Ba4As2BrCl (P2/m)
functional: r2SCAN+rVV10
number of electrons in occupied 4p states per Br atom: 5.8
centre of gravity of the occupied Br 4p states with respect to the top of the valence band: -4.32 eV
number of electrons in occupied 3p states per Cl atom: 5.8
centre of gravity of the occupied Cl 3p states with respect to the top of the valence band: -4.56 eV

rhombohedral Mo6CsTe7 (R-3)
functional: r2SCAN+rVV10
number of electrons in occupied 5p states per Te atom: 4.3
mean energy of the filled tellurium 5p states measured from the Fermi level: -2.91 eV